Simulation summary

optB88-vdW//rev-vdW-DF2 gives the reaction Al(C2H5)3I* → Al(C2H5)2I* + C2H5* on Al/Cu-terminated θ-CuAl2(101) (remark: the same calculation in rev-vdW-DF2 missed its lab check; the surface itself rearranges; the barrier may be too low, as DFT didn't follow the whole path) a transition-state energy relative to the adsorbed reactant of 0.54 eV.
rev-vdW-DF2 gives HCOOH* → COOH* + H* on EtCp-precovered Ir(211) (1.6 EtCp/nm²) (supercell area of 1.82 nm²) (remark: this method missed its lab check on clean surfaces' barriers) a transition-state energy relative to the adsorbed reactant of 0.33 eV and a reverse barrier referenced to the products adsorbed separately of 1.37 eV.
rev-vdW-DF2 gives the reaction (CH3)2NNH2* → N(CH3)2* + NH2* on Rh(111) precovered with 3.0 CH2CHCH2 per nm² (1.01 nm² cell) (remark: this method missed its lab check on clean surfaces' barriers) a transition-state energy relative to the adsorbed reactant of 0.46 eV and a coverage-induced shift of the transition-state energy from its clean-surface value, both relative to the gas phase of 0.84 eV.
RPBE//rev-vdW-DF2 predicts that the reaction Ni(dmap)2* → Ni(CH3N(CH3)CH2C(CH3)O)(dmap)* + H* on Al/Ni-terminated NiAl(110) precovered with 4.9 C2H5 per nm² (1.64 nm² cell, dmap: 1-dimethylamino-2-propoxide) (remark: the barrier may be too high, as the path starts above the reactants' lowest state; the reactant is unbound in this method, so this means little) has a transition-state energy relative to the adsorbed reactant of 2.43 eV.
r²SCAN+rVV10//rev-vdW-DF2 gives the step in which adsorbed cyclo[CH2CH2CH2CH2CHCH] gives up H to the Mo/Si-terminated MoSi2(110) surface of tetragonal MoSi2, leaving cyclo[CH2CH2CH2CHCHCH]* (remark: the same calculation in rev-vdW-DF2 missed its lab check) a transition-state energy relative to the adsorbed reactant of 0.86 eV and an apparent activation energy relative to the gas-phase reactant of -0.66 eV.
r²SCAN+rVV10//rev-vdW-DF2 predicts that Si3H8* → SiH3SiHSiH3* + H* on Ni/Si-terminated NiSi(111) with 1.9 Cp/nm² preadsorbed (supercell area of 1.54 nm²) (remark: the same calculation in rev-vdW-DF2 missed its lab check on clean surfaces' barriers; the saddle has no imaginary mode on a rigid slab; getting through the layer probably has a higher barrier; the top lies below the separated reactants or products) has a transition-state energy relative to the adsorbed reactant of -0.08 eV, a reverse barrier referenced to the products adsorbed separately of 1.49 eV and an apparent activation energy relative to the gas-phase reactant of -0.66 eV.
RPBE//rev-vdW-DF2 predicts that the reaction Al(N(CH3)2)3* → Al(N(CH3)2)2* + N(CH3)2* on Al-terminated Ni2Al3(10-11) has a transition-state energy relative to the adsorbed reactant of 0.92 eV and an apparent activation energy relative to the gas-phase reactant of -0.65 eV.
rev-vdW-DF2 predicts that NH3* → NH2* + H* on Mo(321) precovered with 3.0 (CH3)3CN/nm² (supercell area of 1.67 nm²) (remark: this method missed its lab check on clean surfaces' barriers; the layer rearranges into a lower form than its reference; the layer has a lower arrangement that the search missed; counts from the reactant's rearranged layer; the top may be too high, as its layer is in a higher form than the reactant's; the search may have missed a lower arrangement of the layer) has a transition-state energy relative to the adsorbed reactant of 0.73 eV.
rev-vdW-DF2 gives the surface reaction SiHI2_ad → SiI2_ad + H_ad on Si-terminated Mo3Si(110) in the presence of 5.9 coadsorbed O per nm² (supercell area of 1.35 nm²) (remark: this method missed its lab check on clean surfaces' barriers; the layer rearranges into a higher form than its reference, and a lower one may exist) a transition-state energy relative to the adsorbed reactant of 1.01 eV.
rev-vdW-DF2 predicts that the reaction SiH3CH3* → SiH2CH3* + H* on Si-terminated C54-TiSi2(111) precovered with 10.3 Cl per nm² (1.36 nm² cell) (remark: this method missed its lab check on clean surfaces' barriers; the surface itself rearranges; the layer rearranges into a lower form than its reference; the layer has a lower arrangement that the search missed; the barrier may be too high, as the path starts above the reactants' lowest state; counts from the reactant's rearranged layer; the top may be too high, as its layer is in a higher form than the reactant's; may include a further rebuilding of the surface) has a transition-state energy relative to the adsorbed reactant of 1.50 eV.
r²SCAN+rVV10//rev-vdW-DF2 predicts that surface decomposition of MoCl2* to MoCl* + Cl* on the Si termination of Mo5Si3(110) (remark: the same calculation in rev-vdW-DF2 missed its lab check; the barrier may be too low, as DFT didn't follow the whole path) has a transition-state energy relative to the adsorbed reactant of 1.38 eV.
rev-vdW-DF2 gives the reaction HfCpCl2* → HfCpCl* + Cl* on Hf/N-terminated HfN(100) (remark: this method missed its lab check) a transition-state energy relative to the adsorbed reactant of 0.48 eV.